DFT results

[r2SCAN+rVV10] clean AlN(10-10) slab, surface Al atom (bonded to 4 N, and to Zr of the adsorbate; 1.0 Å below the adsorbate-free surface's top heavy atom) beside reacted ZrCp(NMe2)3 (split into C9H17N2Zr (on Al and N) and C2H6N (on Al)), coverage 0.59 per nm² (remark: other products may be lower): shortest Al-N bond distance = 1.82 Å, largest bonded Al–N distance = 1.92 Å, Al–Zr bond length to the adsorbate = 2.70 Å